We ran r²SCAN on a (110)-oriented zinc oxide surface (P4<sub>2</sub>/mnm) (d<sub>slab</sub> = 5.9 Å) and found that its specific surface energy is 1.08 J/m².